1. InGaZnO4 [P2/m], N on O's site next to Zn on Ga's site, with its cations ordered, on the O site with 1 Ga + 3 In neighbours at a mean 2.15 Å, net spin 1 μB at charge +3 and 2 μB at charge +2, in a metastable form at charge +2: r2SCAN meta-GGA (remark: it has rearranged away from the named sites; an unsure charge correction) generalized coordinate change ΔQ, charge states +3/+2 3.73 amu^½ Å, largest shift in atomic position between the relaxed +3 and +2 charge states 0.20 Å
2. monoclinic gallium(III) oxide, Ga vacancy adjacent to substitutional F on the O site, with the Ga site 4-coordinated by O (⟨d⟩ = 1.84 Å) and the O site 3-coordinated by Ga (⟨d⟩ = 1.91 Å), net spin moment 1 μ_B at q = -1, 0 μ_B at q = -2, q = -1 metastable: HSE06 hybrid DFT generalized coordinate change ΔQ, charge states -1/-2 2.46 amu^½ Å, largest shift in atomic position between the relaxed -1 and -2 charge states 0.14 Å
3. wurtzite AlN [P63mc], Os on Al's site, net spin 1 μB at charge +2 and 0 μB at charge +1: HSE06 hybrid DFT generalized coordinate change ΔQ, charge states +2/+1 1.57 amu^½ Å, largest shift in atomic position between the relaxed +2 and +1 charge states 0.09 Å
4. monoclinic hafnia [P2_1/c, #14], H in an interstitial position adjacent to substitutional Mg on the Hf site, overall spin moment 1 μB when the defect charge is 0, 0 μB when it is -1: DD-r2SCAN (remark: one charge is never the lowest (negative U)) generalized coordinate change ΔQ, charge states 0/-1 3.64 amu^½ Å, largest shift in atomic position between the relaxed 0 and -1 charge states 0.24 Å